Simulation summary

mTASK predicts that CdBe2HgSe4 (I-42m) has a hole mass (harmonic mean over directions) of 0.356 m_e.

DFT-r2SCAN predicts that CrBiSe2 (R-3m) has a volume of 24.8 Å³ per atom.

BEEF-vdW predicts that cubic ScCa₂TaO₆ (Fm3̄m) (remark: without LO-TO splitting) has a highest zone-center phonon of 877 cm⁻¹.

DFT-PBEsol predicts that monoclinic ScAg₂SbS₄ (P2/m) has a formation energy of -0.69 eV per atom.

r2SCAN+rVV10 predicts that hexagonal Y₃Co₂Sn₄ (P6̄) has a volume of 21.3 Å³ per atom.

AM05+SOC predicts that rhombohedral HfTi₂Mo₂N₅ (R3̄m) has a density of states within about 0.2 eV of the Fermi level of 0.538 states/eV per atom.

DFT-HSE06 gives tetragonal CuAl₃P₂Se₂ (P4̄m2) an elastic constant C33 of 109.0 GPa, an elastic constant C44 of 47.55 GPa, a Poisson's ratio (Hill average) of 0.289, a longitudinal speed of sound in a polycrystal of 6.012 km/s, a transverse speed of sound in a polycrystal of 3.275 km/s and an elastic Debye temperature of 393.0 K.

DFT-r2SCAN gives rhombohedral Lu₆TeO₁₂ (R3̄) (remark: doubtful) a hole mass (harmonic mean over directions) of 2.151 m_e.

DFT-r2SCAN gives orthorhombic Ga₆P₄SbAs (C222) an electron effective mass of 0.14 electron masses.

DFT-r2SCAN gives Au2GaPb2 (Cmc21) a volume of 25.8 Å³ per atom.

DFT-r2SCAN gives hexagonal LiYbCd (P6̄m2) (-4.5% strain applied along the [112̄0] axis) a volume of 24.7 Å³ per atom.

r2SCAN+rVV10 gives Ge6SnTe8 (R-3) a formation energy of -0.01 eV per atom.